{"formula": "pristine (100) surface of TiN", "case": "reaction RuO4 → RuO3* + O* at a full inhibitor layer of 1-hexyne (bound by BuCCH → C6H9* + ½ H2; 5.6 per nm²), less one molecule per cell,, lateral cell area: 1.78 nm²", "xc": "optB88-vdW//r²SCAN+rVV10", "remark": "not checked against measurements; a surface atom is drawn up, over an unknown barrier; its electronic state is in doubt; the inhibitors move aside, over an unknown barrier; the top may be a constrained point on the way into the layer; the top of the way in, as none of the reaction's own was located", "transition-state energy (relative to the separated reactants) [eV]": -0.71, "shift of the transition-state energy by the inhibitor (inhibited less uninhibited surface, each at its best site) [eV]": 5.36}
{"formula": "amorphous HfO2 with 6.7 OH/nm²", "case": "reaction SiMe2(nOct)(NMe2) → SiMe2(nOct)* + NMe2* (SiMe2(nOct)(NMe2) = (dimethylamino)dimethyl(octyl)silane), lateral cell area: 2.39 nm²", "xc": "ωB97M-V//r²SCAN+rVV10", "remark": "r2SCAN+rVV10 missed its lab check on barriers; includes a rearrangement of the surface; one patch of a glass that a learned potential made", "activation barrier (from the adsorbed state) [eV]": 1.41}
{"formula": "pristine Ru(10-10)", "case": "bis(ethylcyclopentadienyl)ruthenium adsorbed on a full inhibitor layer of (dimethylamino)trimethylsilane (bound by SiMe3(NMe2) → SiC5H14N* + ½ H2; 2.2 per nm²), 0.92 nm² surface unit cell, gas-phase pressure of 10 Pa", "xc": "transition-state theory on r²SCAN+rVV10", "remark": "not checked against measurements; its electronic state is in doubt; r2SCAN+rVV10's magnetism here may be an artefact; with estimated vibrations", "log10 of the equilibrium fractional coverage by the intact molecule, ignoring reactions (250 °C)": -4.6}
{"formula": "amorphous SiO2 with 4.1 OH/nm²", "case": "MoCl5 adsorbed on a full inhibitor layer of benzoic acid (bound by PhCOOH + OH* → C7H5O2* + H2O; 3.4 per nm²), less one molecule per cell,, lateral cell area: 1.45 nm²", "xc": "r²SCAN+rVV10", "remark": "one patch of a glass that a learned potential made; the slab has a lower form", "shortest distance from the molecule's Mo to an inhibitor's O [Å]": 2.17, "height of the precursor's Mo above the undisturbed layer's top heavy atom [Å]": -1.8, "net Bader charge of the adsorbed molecule [e]": -0.08}
{"formula": "bare W(110)", "case": "bis(ethylbenzene)molybdenum adsorbed on a full inhibitor layer of aniline (bound by aniline → C6H6N* + ½ H2; 2.7 per nm²), less one molecule per cell,, 1.48 nm² cell", "xc": "rev-vdW-DF2//r²SCAN+rVV10", "remark": "not checked against measurements; a structure isn't fully relaxed; crowded by its periodic images", "molecular adsorption energy (negative if bound) [eV]": -0.91}
{"formula": "pristine Cu(111)", "case": "reaction Hf(NMe2)4 → C8H23HfN4* + H* (by C-H scission; Hf(NMe2)4 = tetrakis(dimethylamido)hafnium) at a full inhibitor layer of 1,3-diisopropylimidazol-2-ylidene (bound by IiPr → IiPr*; 1.3 per nm²), 1.48 nm² surface unit cell, gas-phase pressure of 10 Pa", "xc": "transition-state theory on rev-vdW-DF2//r²SCAN+rVV10", "remark": "not checked against measurements; with estimated vibrations", "Arrhenius activation energy of the reaction from the adsorbed state (250 °C) [eV]": 1.45, "log10 of the rate constant of the reaction from the adsorbed state in s⁻¹ (250 °C)": -4.1, "log10 of the reverse rate constant in s⁻¹ (250 °C)": 11.2, "log10 of the reaction probability per collision (250 °C)": -17.3}